DFT results

compound & symmetry & method & remark & result \\
\hline
orthorhombic PdZrSb & Pnma, no. 62 & r2SCAN & - & states at Fermi level with spin-orbit coupling 0.41 per eV per atom \\
Sr2Rh4Ga3Sn & P-4m2 & r2SCAN & - & states at Fermi level with spin-orbit coupling 0.50 per eV per atom \\
tetragonal Ga2Ir2CoMn2V & P-4m2, no. 115 & r2SCAN & - & states at Fermi level with spin-orbit coupling 0.45 per eV per atom \\
tetragonal Au2PtMn & I4/mmm, no. 139 & r2SCAN & - & states at Fermi level with spin-orbit coupling 0.35 per eV per atom \\
Sc4RhPt5 & C2/m & r2SCAN & - & states at Fermi level with spin-orbit coupling 0.37 per eV per atom; cohesive energy with spin-orbit coupling 5.86 eV/atom \\
orthorhombic ordered Hg0.5Cd0.5Se & Pmn21, no. 31 & r²SCAN+rVV10 & - & states at Fermi level with spin-orbit coupling 0.009 per eV per atom \\
orthorhombic Zn2NiHf & Cmcm, no. 63 & r2SCAN & - & states at Fermi level with spin-orbit coupling 0.52 per eV per atom; cohesive energy with spin-orbit coupling 3.71 eV/atom \\
rhombohedral BiPm6O12 & R-3, no. 148 & r2SCAN & 4f levels left out & states at Fermi level with spin-orbit coupling 0.42 per eV per atom \\
monoclinic ZnAuCu4 & P21/m, no. 11 & r2SCAN & - & states at Fermi level with spin-orbit coupling 0.27 per eV per atom \\
Hf5Ru6Sn & Immm & r2SCAN & - & states at Fermi level with spin-orbit coupling 0.07 per eV per atom \\
Ta4NbMo5 & P4/mmm & r2SCAN & - & states at Fermi level with spin-orbit coupling 0.57 per eV per atom \\
La2Pt4AlGe3 & P-4m2 & r2SCAN & - & states at Fermi level with spin-orbit coupling 0.52 per eV per atom \\
Fe3IrSi4 & R3 & r2SCAN & - & states at Fermi level with spin-orbit coupling 0.47 per eV per atom; cohesive energy with spin-orbit coupling 5.21 eV/atom \\
tetragonal AgPt6Fe & P4/mmm, no. 123 & r2SCAN & - & states at Fermi level with spin-orbit coupling 0.79 per eV per atom \\
PrCuSb2 & P4/nmm & r2SCAN & - & states at Fermi level with spin-orbit coupling 0.32 per eV per atom \\
orthorhombic Ir6Co5V & Immm, no. 71 & r2SCAN & - & states at Fermi level with spin-orbit coupling 0.78 per eV per atom; cohesive energy with spin-orbit coupling 5.60 eV/atom \\
MnIO2 & R-3m & r²SCAN+U & - & states at Fermi level with spin-orbit coupling 0.27 per eV per atom \\
trigonal InPd2Te3 & P-3m1, no. 164 & r²SCAN+rVV10 & - & states at Fermi level with spin-orbit coupling 0.40 per eV per atom \\
Ce6BiS12 & R-3 & r²SCAN+rVV10 & - & states at Fermi level with spin-orbit coupling 1.47 per eV per atom \\
cubic Zr3HfO & Pm-3m, no. 221 & r2SCAN & - & states at Fermi level with spin-orbit coupling 0.69 per eV per atom; cohesive energy with spin-orbit coupling 6.31 eV/atom \\
tetragonal Au3Mg2Sc & P4/mmm, no. 123 & r2SCAN & - & states at Fermi level with spin-orbit coupling 0.39 per eV per atom \\
monoclinic Sn3Ba2Ge2 & C2/m, no. 12 & r2SCAN & - & states at Fermi level with spin-orbit coupling 0.30 per eV per atom \\
tetragonal In7Ir2Ca & I4/mmm, no. 139 & r2SCAN & - & states at Fermi level with spin-orbit coupling 0.52 per eV per atom \\
HfMn2B2 & I4/mmm & r2SCAN & - & states at Fermi level with spin-orbit coupling 0.50 per eV per atom; cohesive energy with spin-orbit coupling 5.51 eV/atom \\